Simulation summary

Crystal; Space group; Method; Remark; Highest zone-center phonon frequency [cm-1]
hexagonal BaCdOS; P6_3mc, hexagonal; DFT (PBEsol); without LO-TO splitting; 513
tetragonal Y3Ru2Au; P4/mmm, tetragonal; DFT (PBEsol); without LO-TO splitting; 214
monoclinic Hf4ZrC2N3; C2/m, monoclinic; DFT (PBEsol); without LO-TO splitting; 644
trigonal IrCo4Ag3; P3m1, trigonal; DFT (PBEsol); without LO-TO splitting; 298
orthorhombic Ti2Pt3; Cmcm, orthorhombic; MEAM (force field); without LO-TO splitting; 303
trigonal CsScGeBr6; P312, trigonal; PET-OMat-S (machine-learned potential); without LO-TO splitting; 241
hexagonal Y3Rh2PdIn3; P-62m, hexagonal; PET-MAD-S 1.6 (machine-learned potential); without LO-TO splitting; 180
trigonal Ir2InO6; P-31m, trigonal; DFT (PBEsol); "doubtful; without LO-TO splitting"; 623